Simulation summary

Calculations on the Cd solute atom at the (100) surface of nickel (Ni) (space group Fm-3m, No. 225) (unreconstructed, with the step along [011], on the vicinal (9 -1 1) surface with terraces 11.0 Å wide, one Cd per 7.3 Å of step, with Cd in place of a top-layer Ni atom in the terrace's middle) with PBEsol yield an atomic magnetic moment of cadmium of 0.0 μB.